First-principles data

1. PdPtBa4Br2 (P2/m), neutral interstitial bromine, 32-atom supercell, referenced to the pure elements: PET-OMAD-S (machine-learned potential) defect formation energy -2.11 eV
2. Bi2NiCs2 (Cmcm): PET-OMat-S+D3(BJ) (machine-learned potential) heat of formation -0.17 eV per atom
3. Pt2Nb (Immm), gallium substitutional on platinum, 1-in-18 replacement: r2SCAN+SOC (remark: doubtful: it includes the strain energy of another functional's geometry) substitution energy 0.34 eV
4. CaLaPTe (R3m): SevenNet-0 (machine-learned potential) (remark: without LO-TO splitting) maximum zone-center phonon frequency (no LO-TO splitting) 222 cm⁻¹